Formula  Symmetry  Case  Functional  Remark  Formation energy from the elements [eV atom⁻¹]
Y<sub>4</sub>Fe<sub>4</sub>InGa  C2/m  -  optB86b-vdW  doubtful: it includes the strain energy of another functional's geometry  -0.26
Y2NCl3  Pbcn  -  MACE-MPA-0 (machine-learned potential)  -  -2.21
Ti<sub>3</sub>Cu<sub>2</sub>O  P4<sub>1</sub>32  -  r2SCAN  -  -1.03
RhSb<sub>3</sub>S<sub>8</sub>  R-3m  -  LDA  doubtful: it includes the strain energy of another functional's geometry  -0.36
NaSrAs  F-43m  -  PBEsol  -  -0.84
RhBi<sub>2</sub>  P2<sub>1</sub>/c  -  PBEsol  -  -0.20
FeNb<sub>2</sub>Te<sub>3</sub>S<sub>3</sub>  Cm  -  rVV10  -  -0.57
SiSbTe3  R-3  sheet, 1 layer  optPBE-vdW  -  -0.03
In<sub>3</sub>Ga<sub>5</sub>P<sub>8</sub>  Fmm2  -  MACE-MPA-0 (machine-learned potential)  -  -0.34
RbY<sub>2</sub>TlS<sub>4</sub>  P-6m2  -  PBEsol  -  -1.72
Au<sub>3</sub>CuIn  Pmmn  -  PBEsol  -  -0.06
Sc<sub>4</sub>SbS<sub>2</sub>  Cmcm  -  PBEsol  -  -1.52
orthorhombic Cd3 Mg2 S1 Se1 Te3  C2221  -  HSE06  -  -0.81
In5AlP2As4  P3m1  -  r2SCAN+D3(BJ)  -  -0.38
Ge5SSe3Te  R3m  -  LDA  doubtful: it includes the strain energy of another functional's geometry  -0.21
V2CAs2  R-3m  sheet, 1 layer  rVV10  -  -0.28
ZrGe<sub>3</sub>S<sub>2</sub>Se<sub>6</sub>  P1  -  PET-MAD-S 1.6 (machine-learned potential)  doubtful: it includes the strain energy of another functional's geometry  -0.48
InGa<sub>4</sub>AlN<sub>3</sub>As<sub>3</sub>  P3  -  HSE06  doubtful: it includes the strain energy of another functional's geometry  -0.26
InAl2PSb2  P3m1  -  PBEsol  -  -0.12
Zr2Ti2PdAu  I-4m2  -  PBEsol  -  -0.40
MgZrCo  Cmcm  -  HSE06  doubtful: it includes the strain energy of another functional's geometry  -0.03
CoNiCu<sub>2</sub>  P3m1  -  HSE06  doubtful: it includes the strain energy of another functional's geometry  0.05
1T-HfS2  P-3m1  -  PET-OMAD-S+D3(BJ) (machine-learned potential)  -  -1.72
Sn<sub>2</sub>SiTeSe<sub>2</sub>S  Cm  -  r2SCAN  -  -0.38